First-principles data

4H-SiC [P63mc], Co on Si's site, 4H polytype, hexagonal (h) Si site, charge -2, 3 unpaired electrons, no free-carrier scattering, 1e20 defects/cm³ | PBEsol (partly with r2SCAN force constants) + T-matrix and Boltzmann transport (remark: the same calculation in r2SCAN missed its lab check on dopants that give free carriers; leaves out scattering by the defect's spin or reorientation; from a small supercell, whose images affect the defect strongly) | average mass-only phonon-defect scattering rate at 2 THz: 0.11 ns⁻¹ | average mass-only phonon-defect scattering rate at 3 THz: 0.66 ns⁻¹ | average mass-only phonon-defect scattering rate at 4 THz: 2.8 ns⁻¹ | average mass-only phonon-defect scattering rate at 6 THz: 42 ns⁻¹ | average mass-only phonon-defect scattering rate at 8 THz: 90 ns⁻¹ | average mass-only phonon-defect scattering rate at 12 THz: 43 ns⁻¹